DFT results

1. ScMnSi, (100) film, about 8 Å thick (on the ordered crystal's own axes): GGA-PBEsol net moment 0.68 μB/atom
2. InAl3P2As2 [Amm2], neutral Al vacancy (site 1 of 2), 32-atom cell, from the pure elements: LDA (remark: doubtful: it includes the strain energy of another functional's geometry) defect formation energy 3.63 eV
3. CrF6Tl2 [#164], (11-20)-oriented surface, 8.7 Å film: r²SCAN ionization energy 6.95 eV
4. BeSb2Si [#122], point defect Al_Si, 1 in 8: GGA-PBEsol substitution energy -0.16 eV